barium peroxide in #64, hole-type charge carriers
functional: r2SCAN+SOC
remark: The holes are so heavy that they may hop rather than move in bands, which the calculation assumes
Seebeck coefficient at 900 K (doping 1e+18 per cm³): 809 μV/K
Seebeck coefficient at 900 K (doping 1e+19 per cm³): 611 μV/K
Seebeck coefficient at 900 K (doping 1e+20 per cm³): 413 μV/K
Seebeck coefficient at 900 K (doping 1e+21 per cm³): 216 μV/K

stannite copper zinc germanium selenide, hole-type charge carriers
functional: r2SCAN+SOC
remark: The undoped crystal's own electrons and holes change the coefficient by 10 μV/K or more up to 10¹⁹ per cm³ at 300 K, up to 10²⁰ at 600 K and up to 10²⁰ at 900 K, and the second set's often at heavier doping and lower temperature too. Those values, of which some even have their sign reversed, hang on the gap, and on giving electrons and holes the same relaxation time. r2SCAN usually makes a gap too narrow. HSE06 gives these bands a gap of 0.73 eV
Seebeck coefficient at 900 K (doping 1e+18 per cm³): -69 μV/K
Seebeck coefficient at 900 K (doping 1e+19 per cm³): -25 μV/K
Seebeck coefficient at 900 K (doping 1e+20 per cm³): 230 μV/K
Seebeck coefficient at 900 K (doping 1e+21 per cm³): 153 μV/K

Ag2CuPSe4 in #82, hole-type charge carriers
functional: r2SCAN+SOC
remark: The undoped crystal's own electrons and holes change the coefficient by 10 μV/K or more up to 10¹⁸ per cm³ at 600 K and up to 10¹⁹ at 900 K, and the second set's often at heavier doping and lower temperature too. Those values, of which some even have their sign reversed, hang on the gap, and on giving electrons and holes the same relaxation time. r2SCAN usually makes a gap too narrow. HSE06 gives these bands a gap of 1.22 eV
Seebeck coefficient at 900 K (doping 1e+18 per cm³): -165 μV/K
Seebeck coefficient at 900 K (doping 1e+19 per cm³): 385 μV/K
Seebeck coefficient at 900 K (doping 1e+20 per cm³): 396 μV/K
Seebeck coefficient at 900 K (doping 1e+21 per cm³): 205 μV/K

ZnGa4As4S in R3m, holes
functional: r2SCAN+SOC
remark: The undoped crystal's own electrons and holes change the coefficient by 10 μV/K or more up to 10¹⁸ per cm³ at 900 K, and the second set's often at heavier doping and lower temperature too. Those values hang on the gap, and on giving electrons and holes the same relaxation time. r2SCAN usually makes a gap too narrow. HSE06 gives these bands a gap of 1.32 eV
Seebeck coefficient at 900 K (doping 1e+18 per cm³): 550 μV/K
Seebeck coefficient at 900 K (doping 1e+19 per cm³): 366 μV/K
Seebeck coefficient at 900 K (doping 1e+20 per cm³): 195 μV/K
Seebeck coefficient at 900 K (doping 1e+21 per cm³): 83 μV/K

AlSiSe3 in #162, hole-type charge carriers
functional: HSE06+SOC
Seebeck coefficient at 900 K (doping 1e+18 per cm³): 756 μV/K
Seebeck coefficient at 900 K (doping 1e+19 per cm³): 557 μV/K
Seebeck coefficient at 900 K (doping 1e+20 per cm³): 359 μV/K
Seebeck coefficient at 900 K (doping 1e+21 per cm³): 159 μV/K

AgMgInSe3 in #8, hole-type charge carriers
functional: r2SCAN+SOC
remark: The undoped crystal's own electrons and holes change the coefficient by 10 μV/K or more up to 10¹⁸ per cm³ at 600 K and up to 10¹⁹ at 900 K, and the second set's often at heavier doping and lower temperature too. Those values hang on the gap, and on giving electrons and holes the same relaxation time. r2SCAN usually makes a gap too narrow. HSE06 gives these bands a gap of 1.21 eV
Seebeck coefficient at 900 K (doping 1e+18 per cm³): 28 μV/K
Seebeck coefficient at 900 K (doping 1e+19 per cm³): 467 μV/K
Seebeck coefficient at 900 K (doping 1e+20 per cm³): 293 μV/K
Seebeck coefficient at 900 K (doping 1e+21 per cm³): 103 μV/K

In2GeS in #122, hole-type charge carriers
functional: r2SCAN+SOC
remark: The undoped crystal's own electrons and holes change the coefficient by 10 μV/K or more up to 10¹⁹ per cm³ at 600 K and up to 10²⁰ at 900 K, and the second set's often at heavier doping and lower temperature too. Those values, of which some even have their sign reversed, hang on the gap, and on giving electrons and holes the same relaxation time. r2SCAN usually makes a gap too narrow. HSE06 gives these bands a gap of 0.70 eV
Seebeck coefficient at 900 K (doping 1e+18 per cm³): -142 μV/K
Seebeck coefficient at 900 K (doping 1e+19 per cm³): 110 μV/K
Seebeck coefficient at 900 K (doping 1e+20 per cm³): 376 μV/K
Seebeck coefficient at 900 K (doping 1e+21 per cm³): 195 μV/K

BaSb2 in #11, negative charge carriers (e⁻)
functional: r2SCAN+SOC
remark: The undoped crystal's own electrons and holes change the coefficient by 10 μV/K or more up to 10²⁰ per cm³ at 300 K, up to 10²⁰ at 600 K and up to 10²¹ at 900 K, and the second set's often at heavier doping and lower temperature too. Those values hang on the overlap, and on giving electrons and holes the same relaxation time. r2SCAN can close a real gap. HSE06 gives these bands no gap
Seebeck coefficient at 900 K (doping 1e+18 per cm³): -30 μV/K
Seebeck coefficient at 900 K (doping 1e+19 per cm³): -33 μV/K
Seebeck coefficient at 900 K (doping 1e+20 per cm³): -60 μV/K
Seebeck coefficient at 900 K (doping 1e+21 per cm³): -101 μV/K